{"compound": "Y2Zn2Cu", "space_group": "C2/m", "system": "on the lattice of La2Zn2Cu", "method": "hybrid DFT (HSE06)", "mean density of states in a window of roughly ±0.2 eV centred on EF [states/eV per atom]": 0.573}
{"compound": "Mn3Ni5", "space_group": "Cmmm", "system": "-1% uniaxial strain along [010]", "method": "DFT (PBEsol)", "mean density of states in a window of roughly ±0.2 eV centred on EF [states/eV per atom]": 0.864, "spin polarisation near the Fermi level [%]": 18.30, "maximum atom-resolved spin moment [μ_B]": 3.275, "energy relative to the unstrained structure [meV per atom]": 0.507, "uniaxial tensile stress (negative in compression) [GPa]": -1.161}
{"compound": "monoclinic Bi2RuTiO6", "space_group": "C2/m", "system": "under 16 GPa pressure", "method": "WC", "mean density of states in a window of roughly ±0.2 eV centred on EF [states/eV per atom]": 0.315}
{"compound": "hexagonal Mg7Zn", "space_group": "P-6m2", "system": "under uniaxial strain of +0.5% in the [1-100] direction", "method": "DFT (LDA)", "remark": "doubtful", "mean density of states in a window of roughly ±0.2 eV centred on EF [states/eV per atom]": 0.296}
{"compound": "orthorhombic Pt4In3Sn", "space_group": "Fmmm", "system": "using the Pt4In3Ga cell parameters", "method": "DFT (r2SCAN)", "mean density of states in a window of roughly ±0.2 eV centred on EF [states/eV per atom]": 0.310, "VRH shear modulus G [GPa]": 24.87, "Young's modulus E in the Hill approximation [GPa]": 71.61, "Poisson's ratio (Voigt–Reuss–Hill average)": 0.440, "longitudinal wave speed cL in a polycrystal [km s⁻¹]": 3.908, "aggregate shear-wave velocity VS [km s⁻¹]": 1.281}
{"compound": "B20 chromium monogermanide", "method": "rev-vdW-DF2", "mean density of states in a window of roughly ±0.2 eV centred on EF [states/eV per atom]": 1.011, "spin polarisation near the Fermi level [%]": 25.80, "maximum atom-resolved spin moment [μ_B]": 0.726}
{"compound": "SrCuMnGe2", "space_group": "I-4m2", "system": "+3% uniaxial strain along [001]", "method": "TM", "remark": "doubtful: the cell isn't fully relaxed", "mean density of states in a window of roughly ±0.2 eV centred on EF [states/eV per atom]": 0.456, "spin polarisation near the Fermi level [%]": -0.56, "maximum atom-resolved spin moment [μ_B]": 3.465, "energy relative to the unstrained structure [meV per atom]": 3.549, "uniaxial tensile stress (negative in compression) [GPa]": 2.739}
{"compound": "TaMo2Pt2Al4", "space_group": "C222", "system": "at 4 GPa", "method": "DFT (r2SCAN)", "mean density of states in a window of roughly ±0.2 eV centred on EF [states/eV per atom]": 0.722}